At the HSE06 hybrid DFT level, CdGeZn2O4 [No. 10] shows a theoretical band gap of 1.8 eV.

At the rVV10 level, C10O10Re2 [No. 15] shows a theoretical band gap of 2.7 eV.

According to DFT (PBEsol), Sc2V2O7 [No. 12] (spins alternating (110) planes) has a theoretical band gap of 0.0 eV.

According to r2SCANh, RhSnTe [No. 14] (+3% biaxial strain in the (010) plane, other dimensions held) has a theoretical band gap of 0.6 eV.

According to LDA (VWN), Sn2SiSSe5 [No. 156] (on the lattice of Sn2GeSSe5) has a theoretical band gap of 0.2 eV.

At the HSE12s level, Ta4SnC2As [P-6m2] (+0.8% biaxial strain in the (0001) plane) shows a theoretical band gap of 0.0 eV.

At the HSE12s level, Sr3Ca3Sn10 [C2] shows a theoretical band gap of 0.0 eV.

At the DFT (PBEsol) level, Nb15V [No. 65] shows a theoretical band gap of 0.0 eV.